Calculated properties

rev-vdW-DF2 run on (2×1) Si(001) with H termination everywhere else, band of the twist of SiH2 bonded to two Si (one mode per cell) at the reacting site before the step Cl* + H* → HCl(g) (with one atom from each of two neighbouring top atoms that aren't dimerised (SiH-Cl and SiH-H); each site atom also has an outer H), cell area 2.4 nm² finished: harmonic wavenumber = 578 cm-1
r2SCAN + Boltzmann transport with a constant mean free path run on Pd3Ga7 [Im-3m], r2SCAN structure (remark: this method missed its lab check; the mean Hall coefficient's sign depends on the scattering that is assumed) finished: ordinary weak-field Hall coefficient at 295 K (negative if electron-like) = 2.32 ×10⁻¹⁰ m³/C
DFT-r2SCAN run on an extra Ge atom in amorphous Si3N4, charge 0, mean over cells (remark: a learned potential made the glass) finished: Bader charge of Ge (at the transition state of migration) = 0.58 e, net spin moment (at the transition state of migration) = 0 μB, distance from Ge to its nearest atom (at the transition state of migration) = 1.94 Å, strain energy of the glass (at the transition state of migration) = 5.77 eV
DFT-PBEsol run on SrAs3 (strontium triarsenide) [C2/m, #12], structure relaxed with r2SCAN, axes chosen so that a > b > c (remark: without dispersion, so weakly bound layers or chains may lie too far apart) finished: product ρλ of resistivity and mean free path (constant mean free path, from the conductivity's mean over directions) = 124 ×10⁻¹⁶ Ω m²
r2SCAN+rVV10 run on Pd adatom on freestanding pristine h-BN monolayer, biaxially stretched by 6%, adsorption geometry, 72-atom sheet under periodic boundary conditions finished: highest filled level relative to the vacuum (on the atom's side) = -5.02 eV, lowest empty level relative to the vacuum (on the atom's side) = -2.53 eV
DFT-r2SCAN run on ZnTe [F-43m], intrinsic stacking fault on (111) finished: fault energy = 22.8 mJ/m², fault energy before relaxation = 23.5 mJ/m²
r2SCAN+rVV10//rev-vdW-DF2 run on step in which adsorbed CH3N(CH2)CH2 and adsorbed O react to give adsorbed CH3N(CH)CH2 and adsorbed OH on Mo(110) (remark: the same calculation in rev-vdW-DF2 missed its lab check) finished: activation barrier from the separately adsorbed reactants = 1.38 eV
a collision-limit estimate on CCSD(T)//PBE0-D3(BJ) run on gas-phase reaction NiMe2(cod) → NiMe(cod) + Me, cod: 1,5-cyclooctadiene (remark: not checked against measurements; a large T1 diagnostic) finished: log10 of an upper bound on the high-pressure rate constant in s⁻¹ (200 °C) = -3.9, log10 of an upper bound on the high-pressure rate constant in s⁻¹ (300 °C) = 0.2, log10 of an upper bound on the high-pressure rate constant in s⁻¹ (400 °C) = 3.0
r2SCAN+rVV10 run on P42/nmc-phase ZrO2 (tetragonal), on a (101) polar-phase template at 0% epitaxial strain, each phase in its own minimum-energy orientation (remark: not checked against measurements) finished: shortest edge of the pseudocubic cell = 5.061 Å, middle edge of the pseudocubic cell = 5.090 Å, longest edge of the pseudocubic cell = 5.212 Å
RPBE ΔSCF on r2SCAN+rVV10 geometries run on clean TiN(100) surface, surface Ti atom (bonded to 5 N, and to F of the adsorbate; 0.1 Å below the adsorbate-free surface's top heavy atom; one of 2 alike) beside intact adsorbed hexafluorobutadiene, adsorbed at a surface density of 0.86 × 10¹⁴ per cm² (remark: its lab check passed, but had no case like this; partly dissociated, with a bond stretched by over 18%; at best metastable, as a reacted form is lower) finished: core-level Ti 2p3/2 binding-energy shift (relative to the substrate's own line) = 0.26 eV
HSE06 on r2SCAN geometries run on amorphous In-Ga-Zn-O (In:Ga:Zn = 3:1:1), In atom (with a share of the trapped electrons; neighbours O at 2.10, 2.16, 2.27 and 2.47 Å; nearest metal Zn at 2.61 Å; 3.24 Å from the defect) at interstitial H (charge -1; as a hydroxyl; nearest metals In at 2.7 Å, In at 2.8 Å, In at 2.9 Å, In at 3.0 Å and Zn at 3.1 Å) (remark: such values missed their lab check, which had only other elements; a learned potential made the glass; metals trap two of the electrons, and in HSE06 such forms are almost never as stable as charge +1; includes a lasting rearrangement of the glass) finished: quadrupole coupling C_Q of ¹¹⁵In = -428 MHz, field-gradient asymmetry η = 0.17
ωB97M-V/SMD//B3LYP-D4 with no outer waters run on [Co(HPO4)(H2O)5]⁺ in aqueous solution, octahedral, singlet, ligand bound by 1 phosphoryl O, protonated at phosphoryl O; ligand, in any protonation state: phosphate finished: HOMO energy = -10.212 eV, LUMO energy (may be a diffuse state) = -0.863 eV, continuum solvation energy = -499.6 kJ/mol, dipole moment (about the center of mass) = 21.80 D